LiOsCl6 (lithium osmium chloride) (space group No. 2) | optPBE-vdW (remark: doubtful: it includes the strain energy of another functional's geometry) | formation energy -0.95 eV/atom
Pb5 S1 Te4 (space group No. 160) | HSE06 | calculated smallest direct gap 1.506 eV
gamma-TiCu, under biaxial strain of +1.5% in the (110) plane | r2SCAN+D3(BJ) | density of states within about 0.2 eV of the Fermi level 0.574 states/eV per atom | mean Fermi velocity 3.998 10⁵ m/s | energy relative to the unstrained cell 5.437 meV/atom | mean in-plane stress, positive in tension 4.009 GPa
MgPtZn intermetallic (space group No. 38) | r2SCAN | volume 15.2 Å³/atom
Sr2LuSbO6 (space group C2/m) | r2SCAN | static dielectric constant 18.3; vs observed: Sr2LuSbO6 (cubic): static permittivity = 11.3 (at 1 MHz)
Ga4Al3NSb6 (space group R3m) | PET-MAD-S 1.6 (machine-learned potential) | formation energy -0.10 eV/atom
K3Au3P2 (potassium gold phosphide) (space group No. 166) | PBEsol | shear modulus (Hill average) 9.86 GPa | Young's modulus (Hill average) 26.39 GPa | elastic constant C11 39.88 GPa | elastic constant C12 13.51 GPa | elastic constant C13 22.07 GPa
2H-WSe2 (space group P63/mmc), +1.5% biaxial strain in the (0001) plane | GFN1-xTB (tight binding) | energy relative to the unstrained cell 5.231 meV/atom | mean in-plane stress, positive in tension 2.894 GPa